DFT results

PBEsol run on NaLiSc2S4 (P3m1), 2 + 2 superlattice finished: volume = 18.7 Å³ per atom
PBEsol run on VCrGaC (P-3m1) finished: volume = 11.2 Å³ per atom